hexagonal LuIrAl (P-62m) | DFT-LDA | density of states within about 0.2 eV of the Fermi level 0.599 states/eV per atom
cubic Ba₂RuCoO₆ (Fm-3m) | DFT-LDA | density of states within about 0.2 eV of the Fermi level 0.887 states/eV per atom | spin polarisation near the Fermi level 21.56 % | largest spin moment on one atom 2.632 μB
cubic V (Im-3m), +2% isotropic strain within the (111) plane | DFT-LDA | density of states within about 0.2 eV of the Fermi level 1.717 states/eV per atom | mean Fermi velocity 4.063 10⁵ m/s | energy relative to the unstrained cell -2.299 meV/atom | mean in-plane stress, positive in tension -1.067 GPa
monoclinic NiPd₂Sn₄ (Cm) | DFT-LDA | density of states within about 0.2 eV of the Fermi level 0.392 states/eV per atom
1T-PdSe₂ | DFT (PBEsol) | density of states within about 0.2 eV of the Fermi level 0.410 states/eV per atom | mean Fermi velocity 5.704 10⁵ m/s
half-Heusler MgCuSb (F-43m), (001) biaxial strain, ε∥ = +3%, ε⊥ = 0 | DFT-LDA | density of states within about 0.2 eV of the Fermi level 0.165 states/eV per atom | mean Fermi velocity 6.620 10⁵ m/s | energy relative to the unstrained cell 16.91 meV/atom | mean in-plane stress, positive in tension 4.375 GPa
L11 PtCu (R-3m), -1.6% isotropic strain within the (10-10) plane | DFT (PBEsol) | density of states within about 0.2 eV of the Fermi level 0.434 states/eV per atom | mean Fermi velocity 7.217 10⁵ m/s | energy relative to the unstrained cell 8.804 meV/atom | mean in-plane stress, positive in tension -6.455 GPa
hexagonal SrAuBi (P-6m2) | DFT (PBEsol) | density of states within about 0.2 eV of the Fermi level 0.315 states/eV per atom | mean Fermi velocity 3.991 10⁵ m/s
tetragonal Ti₃Mo₄ (I4/mmm) | HSE06 hybrid DFT | density of states within about 0.2 eV of the Fermi level 0.735 states/eV per atom
monoclinic Sb₂AsSe₂ (C2/m) | rev-vdW-DF2 | density of states within about 0.2 eV of the Fermi level 0.058 states/eV per atom
tetragonal Np₂Rh₂Sn (P4/mbm) | TASK | density of states within about 0.2 eV of the Fermi level 1.091 states/eV per atom | spin polarisation near the Fermi level 70.20 % | largest spin moment on one atom 3.861 μB
Nb3B4 (Immm), -1% biaxial strain in the (100) plane | DFT-LDA | density of states within about 0.2 eV of the Fermi level 0.277 states/eV per atom | energy relative to the unstrained cell 4.185 meV/atom | mean in-plane stress, positive in tension -6.815 GPa
tetragonal LaPtAs (I4₁md) | WC | density of states within about 0.2 eV of the Fermi level 0.494 states/eV per atom
CoNi2Hg (P4/mmm), on the lattice of CoNi2Zn | DFT-LDA | density of states within about 0.2 eV of the Fermi level 0.898 states/eV per atom | mean Fermi velocity 3.002 10⁵ m/s | spin polarisation near the Fermi level -56.99 % | largest spin moment on one atom 1.536 μB
tetragonal TaFeNi₂ (P4/mmm) | WC | density of states within about 0.2 eV of the Fermi level 0.847 states/eV per atom | mean Fermi velocity 1.847 10⁵ m/s | spin polarisation near the Fermi level -83.26 % | largest spin moment on one atom 1.002 μB
hexagonal La₆FeBi₂ (P-62m) | r2SCAN meta-GGA | density of states within about 0.2 eV of the Fermi level 1.061 states/eV per atom | spin polarisation near the Fermi level 23.57 % | largest spin moment on one atom 2.770 μB
Y4PtAl3 (Pmm2), -4.5% biaxial strain in the (010) plane | DFT-LDA | density of states within about 0.2 eV of the Fermi level 0.877 states/eV per atom
Zr3O (R-3c), +3% biaxial strain in the (11-20) plane | vdW-DF2 | density of states within about 0.2 eV of the Fermi level 0.582 states/eV per atom | energy relative to the unstrained cell 16.19 meV/atom | mean in-plane stress, positive in tension 3.946 GPa
rhombohedral CdLaPd₂ (R-3m) | vdW-DF-cx | density of states within about 0.2 eV of the Fermi level 0.514 states/eV per atom | mean Fermi velocity 5.094 10⁵ m/s
hexagonal ScSe (P6₃/mmc), at the lattice parameters of ScTe | DFT (PBEsol) | density of states within about 0.2 eV of the Fermi level 0.910 states/eV per atom | shear modulus (Hill average) 28.50 GPa | Young's modulus (Hill average) 65.66 GPa | elastic constant C11 62.06 GPa | elastic constant C12 2.07 GPa | elastic constant C13 22.56 GPa
orthorhombic LaCe₂In₂ (Imm2), -0.8% axial strain in the [100] direction | r2SCAN meta-GGA | density of states within about 0.2 eV of the Fermi level 1.091 states/eV per atom | spin polarisation near the Fermi level 46.38 % | largest spin moment on one atom 0.923 μB
monoclinic Sr₂Ca₃Ni₂ (C2/m), at the lattice parameters of Sr₂Ca₃Pt₂ | r2SCAN meta-GGA | density of states within about 0.2 eV of the Fermi level 0.473 states/eV per atom | shear modulus (Hill average) 12.71 GPa | Young's modulus (Hill average) 32.54 GPa | Poisson's ratio (Hill average) 0.280 | longitudinal speed of sound in a polycrystal 3.649 km/s | transverse speed of sound in a polycrystal 2.018 km/s
orthorhombic Ti₃Co₅ (Cmmm), -0.5% axial strain in the [001] direction | r2SCAN meta-GGA | density of states within about 0.2 eV of the Fermi level 0.534 states/eV per atom | spin polarisation near the Fermi level 5.80 % | largest spin moment on one atom 1.198 μB
monoclinic FePTe₄ (C2/m) | r²SCAN+rVV10 | density of states within about 0.2 eV of the Fermi level 0.524 states/eV per atom